clean Cu(111) surface, surface Cu atom (bonded to 9 Cu, and to Br of the adsorbate; level with the adsorbate-free surface's top heavy atom; one of 5 alike) beside reacted SiBr4 (split into Br3Si (on Cu) and Br (on Cu)), coverage 1.14 per nm² / PBEsol ΔSCF on r2SCAN+rVV10 geometries (remark: its lab check passed, but had no case like this; other products may be lower) / Cu 2p3/2 core-level binding energy (CLBE, Fermi-level reference, aligned to one measured peak): 932.62 eV / binding energy offset of the copper 2p3/2 photoemission peak from the substrate's own peak: -0.19 eV